- T′-lanthanum copper oxide (I4/mmm), substitutional Ta impurity at the La site, 1 of 10 replaced: r2SCAN+SOC average DOS within approximately ±0.4 eV of the Fermi level 0.092 states/eV per atom
- tetragonal Mg<sub>2</sub>Sc<sub>3</sub>Ag (P4/mmm): r2SCAN+rVV10 average DOS within approximately ±0.4 eV of the Fermi level 0.919 states/eV per atom
- hexagonal Ca<sub>2</sub>Cu<sub>3</sub>Ga (P6<sub>3</sub>/mmc), neutral Ca vacancy, supercell size: 36 atoms: HISS average DOS within approximately ±0.4 eV of the Fermi level 0.335 states/eV per atom
- hexagonal Ca<sub>2</sub>AgAuAs<sub>2</sub> (P-6m2), (11-20) face, 8.8 Å thick film: r2SCAN average nearest-neighbor distance 2.653 Å, distance between the top and bottom atomic planes of the slab 7.136 Å, minimum interatomic distance 2.479 Å